First-principles data

Q: What does DFT-PBEsol give for SiGe in R3m?
A: The length of lattice vector a is 3.932 Å and the c-axis lattice parameter is 48.07 Å.

Q: What does PBE+D3(BJ) give for Mo4S7Te in Pm?
A: The length of lattice vector a is 5.504 Å, the b lattice parameter is 3.190 Å, the c-axis lattice parameter is 12.41 Å and the lattice parameter β (conventional cell) is 90.06 deg.